Calculated properties

When a neutral Ag-on-La antisite (next to 4 Ag, 1 Al and 9 La) in La4AgAl [P4/mmm] (24-atom cell, from the pure elements) is calculated with HSE06 (remark: doubtful: it includes the strain energy of another functional's geometry), the energy of formation is -0.39 eV.
We ran HSE06 on a Pd atom occupying a Ni lattice site (next to 6 Fe and 6 Ni) in trigonal Ni₇Fe₂ [No. 162] (1 out of 21) and found that its DOS within ~0.4 eV of E_F is 0.247 states/eV per atom, its DOS spin polarization near E_F is -12.89 %, its total magnetic moment per cell is 37.69 μB and its highest spin magnetic moment among all atomic sites is 3.365 μB.